methylated amorphous SiO2 as a model for SiOCH, with 2.8 Si–CH3 nm⁻² and 1.4 OH nm⁻², (ethylcyclopentadienyl)(pyrrolyl)ruthenium adsorbed on a full inhibitor layer of acetic acid (bound by AcOH + OH* → C2H3O2* + H2O; 0.7 per nm²), 1.45 nm² cell by HSE06-D3(BJ)//r²SCAN+rVV10 (remark: not checked against measurements; one patch of a glass that a learned potential made; the slab may have a lower form) => molecular adsorption energy (negative if bound) -0.76 eV
Ru(0001) (clean surface), tetrakis(dimethylamido)hafnium adsorbed on a full inhibitor layer of trimethoxy(propyl)silane (bound by Si(nPr)(OMe)3 → SiC6H15O3* + ½ H2; 1.9 per nm²), 1.57 nm² cell by optB88-vdW//r²SCAN+rVV10 (remark: not checked against measurements) => molecular adsorption energy (negative if bound) -0.96 eV
amorphous Si3N4 surface with 4.3 NH2 nm⁻² and 4.3 NH nm⁻², tricarbonyl(trimethylenemethane)ruthenium adsorbed on a full inhibitor layer of HCOOH (bound by HCOOH + NH2* → CHO2* + NH3; 4.3 per nm²), less one molecule per cell,, 1.16 nm² cell by rev-vdW-DF2//r²SCAN+rVV10 (remark: not checked against measurements; one patch of a glass that a learned potential made; the slab has a lower form) => molecular adsorption energy (negative if bound) -0.53 eV
a-HfO2 (6.7 OH/nm²), dimethylbis(methylcyclopentadienyl)hafnium adsorbed on a full inhibitor layer of bis(dimethylamino)dimethylsilane (bound by SiMe2(NMe2)2 + H* → SiC4H12N* + C2H7N; 1.7 per nm²), less one molecule per cell,, 1.19 nm² cell by r²SCAN+rVV10 (remark: not checked against measurements; one patch of a glass that a learned potential made) => molecular adsorption energy (negative if bound) -1.31 eV